First-principles data

gaseous MoFCl5, name: pentachlorofluoromolybdenum / G0W0@ωB97X-D3(BJ)//ωB97X-D3(BJ) (remark: not checked against measurements) / binding energy of occupied level 7 (counted from the highest, with levels of like energy grouped) 13.9 eV / binding energy of occupied level 8 (counted from the highest, with levels of like energy grouped) 14.6 eV / binding energy of occupied level 9 (counted from the highest, with levels of like energy grouped) 15.0 eV / binding energy of occupied level 10 (counted from the highest, with levels of like energy grouped) 15.4 eV / binding energy of occupied level 11 (counted from the highest, with levels of like energy grouped) 16.1 eV / binding energy of occupied level 12 (counted from the highest, with levels of like energy grouped) 17.1 eV
SiHCl3 on hydroxylated wurtzite ZnO(0001) (5.6 bridging OH/nm²), associative (non-dissociative) adsorption at 0.92 nm⁻² / ωB97M-V//r2SCAN+rVV10 (remark: not checked against measurements; the slab has an unscreened polarization field; at best metastable, as a reacted form is lower in r2SCAN+rVV10; a bond of the surface opens) / adsorption energy (negative if bound) -1.79 eV
Al(CH3)Cl adspecies on the Al termination of Ni2Al3(10-11) / optB88-vdW//rev-vdW-DF2 (remark: the same calculation in rev-vdW-DF2 missed its lab check) / formation energy (against Al(s), CH4(g), HCl(g) and H2(g)) -1.86 eV
HfO2 (space group Pca21), Sc on Hf's site, net spin 1 μB at charge 0 and 0 μB at charge -1 / DD-r2SCAN + one-dimensional multiphonon theory with HSE06 coupling (remark: the same atoms are lower as another defect; from an extrapolated curve; near or past the s-wave limit, so it only shows fast capture; such values missed their lab check badly, and real capture can be far faster) / direct multiphonon capture cross-section at 300 K (hole capture at charge -1) 4.5e-13 cm²
an O vacancy with added F near the interface of orthorhombic HfO2(100) on amorphous SiO2, 0.7 Å into the orthorhombic HfO2 from interface 1 / TASK (remark: one site in one model; a metastable level in HSE06; the same calculation in HSE06 missed its lab check) / transition level above valence band of orthorhombic HfO2 (+1/0) 5.49 eV / transition level above valence band of orthorhombic HfO2 (0/-1) 5.39 eV
CuAu-I ordered InGaAs2 (space group P-4m2), Be on Ga's site next to Si on In's site, an ordered alloy, in its lowest form at each charge / DFT (r2SCAN) (remark: not checked against measurements) / relaxation volume (charge 0) -28.1 Å³ / slope of the formation energy with tensile biaxial strain in the (001) plane (charge 0) 98 meV/% / slope of the formation energy with tensile strain under uniaxial stress along [100] of the tetragonal cell (charge 0, minimum over orientations) 47 meV/% / slope of the formation energy with tensile strain under uniaxial stress along [100] of the tetragonal cell (charge 0, maximum over orientations) 49 meV/%
SiH3CH3* → SiH2CH3* + H*, Co/Si-terminated CoSi(100), 0.6 iPr-dad nm⁻² precoverage, 1.56 nm² cell, iPr-dad: 1,4-diisopropyl-1,4-diazabutadiene / harmonic transition-state theory on rev-vdW-DF2 (remark: this method missed its lab check on clean surfaces' barriers; an adsorbed state may be short-lived; it may split as it lands) / log10 of the forward rate constant in s⁻¹ (200 °C) 11.3 / log10 of the forward rate constant in s⁻¹ (300 °C) 11.6 / log10 of the forward rate constant in s⁻¹ (400 °C) 11.9
H-decorated V_N near the interface between Al2SiO5 and GaN(0001), 0.8 Å deep in GaN, interface 2, N-face (000-1) GaN/Al2SiO5 / TASK (remark: one site in one model; a metastable level in HSE06; includes a wider rearrangement of the stack; its depth differs with its charge; the same calculation in HSE06 missed its lab check) / transition level above valence band of GaN (+1/0) 1.35 eV
initially clean Mo(100) surface with Cl at a coverage of 7.6 × 10¹⁴ cm⁻², recoil ejection of Cl from the surface, PKA: outermost Cl with 2 Cl–Mo bonds to the surface, direction: outward normal, cell: 0.79 nm², temperature: 0 K / r2SCAN molecular dynamics (remark: this method missed its lab check on differences between elements' cohesive energies; from the kinematics of one elastic head-on hit from behind, so not a sputtering threshold) / minimum He ion energy to give the threshold recoil 12.4 eV / minimum Ne ion energy to give the threshold recoil 4.89 eV / minimum Ar ion energy to give the threshold recoil 4.53 eV / minimum Kr ion energy to give the threshold recoil 5.41 eV / minimum Xe ion energy to give the threshold recoil 6.75 eV / minimum electron energy to give the threshold recoil 68.4 keV
N_O substitutional defect near the Al2O3/GaN(0001) interface, a-Al2O3/GaN(0001) Ga-face, interface 1, 4.7 Å into the a-Al2O3, site bonded to 3 Al / DFT (r2SCAN) (remark: one site in one model; the same calculation in HSE06 missed its lab check) / effective correlation energy U (charge 0) 1.09 eV
GaN(0001) with a mixed termination of 75% Ga–NH2 and 25% Ga–NH3, after Br replaces 2.9 × 10¹⁴ NH2 per cm², 1.05 nm² surface cell / r2SCAN+rVV10 (remark: a rebuilt layer, which a real surface needn't reach; the polar slab has an unscreened field) / highest occupied level of the slab's upper half (relative to vacuum) -6.27 eV / lowest unoccupied level of the slab's upper half (relative to vacuum) -2.96 eV
H-terminated diamond(111), with one H on each top C atom, ordered monolayer of the alkyne C14H26 (C-H* + R-C≡CH → C-CH=CHR*, R = dodecyl), molecular coverage 5.21 nm⁻², 2 per periodic cell / r2SCAN+rVV10 on rev-vdW-DF2 geometries (remark: not checked against measurements) / reaction energy per molecule (from the uncoated surface and the gas, negative if favourable) -2.25 eV
hexagonal lanthanum(III) oxide (space group P-3m1), nitrogen at the oxygen position paired with silicon at the lanthanum position, charge +3, at a 4-fold site of O, C1 symmetry, local vibrational mode: the 5th highest of 5, shared by the defect's N and Si / DFT (r2SCAN) (remark: its lab check passed, but had no case like this) / harmonic wavenumber 702 cm-1 / harmonic wavenumber (¹⁵N in place of ¹⁴N at the defect's N) 688 cm-1 / harmonic wavenumber (³⁰Si in place of ²⁸Si at the defect's Si) 697 cm-1
monoclinic (P21/c) HfO2 with Sc on 6.25% of the cation sites and H on 3.12% of the anion sites, stress-free, one quasi-random Hf30Sc2O62H2 cell / r2SCAN+rVV10 / monoclinic angle 99.5 degrees / volume per cation site 34.20 Å³
gas-phase exchange Ru(CH2CHCH2)2(cod) + BH3 = RuH(CH2CHCH2)(cod) + BH2CH2CHCH2, cod: 1,5-cyclooctadiene / ωB97M-V//ωB97X-D3(BJ) (remark: not checked against measurements) / reaction enthalpy at 298 K 52.3 kJ/mol / Gibbs energy of reaction at 100 °C and 1 bar 23.5 kJ/mol / Gibbs energy of reaction at 200 °C and 1 bar 16.2 kJ/mol / Gibbs energy of reaction at 300 °C and 1 bar 9.1 kJ/mol / Gibbs energy of reaction at 400 °C and 1 bar 2.0 kJ/mol
polar orthorhombic (Pca21) ZrO2, (101) film at +2% biaxial strain, lowest unconstrained path found for polarization reversal in 32 formula units / DFT (r2SCAN) (remark: not checked against measurements; its saddle is one of uniform reversal) / switching barrier 23.6 meV per formula unit